Simulation summary

Formula; System; Theory; Remark; Isotropic hyperfine coupling constant of ⁶⁷Zn [MHz]; b(⁶⁷Zn) (hyperfine convention A∥ = a + 2b) [MHz]
OZn; Li-Na pair (Li_{Zn}–Na_{Zn}), charge -1, spin 1/2, about C1 symmetry, nucleus: Zn with 4 O at 1.95 to 1.99 Å, 4.7 Å from the atom with the most spin; DD-PBE0 on HSE06 geometries; the isotropic part lacks core polarization; -2.25; 0.85